Calculated properties

With ωB97X-D3(BJ), we obtain for gaseous SiOF(OH)⁺ (doublet, cation of: fluoro(hydroxo)oxosilicon) a charge on the Si atom from Hirshfeld population analysis (HPA) of 1.01 e, a Hirshfeld atomic charge of the terminal O on the Si centre of -0.01 e, a charge on the F atom from Hirshfeld population analysis (HPA) of -0.07 e, a sum of Hirshfeld atomic charges over the OH ligand of 0.08 e, an integrated spin density on the Si atom (Hirshfeld partitioning) of 0.06 and a Hirshfeld spin population of the monatomic O ligand on the central Si of 0.91.

Calculations on the gas-phase dissociative electron attachment e⁻ + Si(NCO)3 → Si(NCO)2 + NCO⁻ with r2SCAN-D4//ωB97X-D3(BJ) (remark: not checked against measurements) yield a thermodynamic threshold energy at 0 K of 0.11 eV.

Calculations on In_W defect in a free-standing 2H-WSe2 monolayer with r2SCAN+rVV10 yield a most stable charge state for EF at midgap of 0.00 e.

With DD-r2SCAN, we obtain for cadmium at the aluminum position in α-Al2O3 (net spin 1 μB at charge 0 and 0 μB at charge -1) a (0/-1) thermodynamic transition level above the valence band edge of 2.12 eV and a (0/-1) thermodynamic transition level below the conduction band edge of 8.03 eV.

Calculations on sodium at the aluminum position in wurtzite AlN (charge -2, atom: Al with 4 N at 1.80 to 1.92 Å, 3.1 Å from the defect) with PBEsol ΔSCF on r2SCAN geometries (remark: such values missed their lab check, which had only other elements) yield an EB(Al 2p) − EB(Al 2p, perfect crystal) of -1.19 eV.

With r2SCAN+rVV10, we obtain for the reaction Hf-O + HF → Hf-F + H-O of one molecule with one Hf-O bond in vitreous Hf2Si2O5N2 (at one 2.04 Å bond picked for a low transition state, with the attacked Hf bonded to 2 N and 3 O, and the leaving O to 3 Hf at angles of 100° and 143° to the bond) (remark: a learned potential made the glass) a calculated band gap at Γ of the host cell before the molecule is added of 3.14 eV and a calculated Eg(Γ) of the cell in the reactant complex of 3.12 eV.

Calculations on a two-atom system of uncharged Y and I in free space (lowest electronic state found, relative to the separate atoms) with scalar-relativistic PBE0 (remark: not checked against measurements) yield an interaction energy at a separation of 0.35 Å of 8154.6 eV, an interaction energy at a separation of 0.4 Å of 5592.6 eV, an interaction energy at a separation of 0.45 Å of 3995.5 eV, an interaction energy at a separation of 0.5 Å of 2965.5 eV, an interaction energy at a separation of 0.6 Å of 1723.7 eV and an interaction energy at a separation of 0.7 Å of 1020.6 eV.

With HSE06, we obtain for a silicon dangling bond backed by two Si and one Ge near the interface of HfO2/SiO2 on Si0.5Ge0.5(001) biaxially strained to Si (0.6 Å into the Si0.5Ge0.5 from interface 1, the upper (001) face of Si0.5Ge0.5 against SiO2, Fermi level at the VBM of Si0.5Ge0.5, against H2 molecules) (remark: one site in one model; not checked against measurements) an E_form(q = +1) with respect to the H-passivated site of 1.40 eV, an E_form(q = 0) with respect to the H-passivated site of 1.19 eV and an E_form(q = -1) with respect to the H-passivated site of 1.49 eV.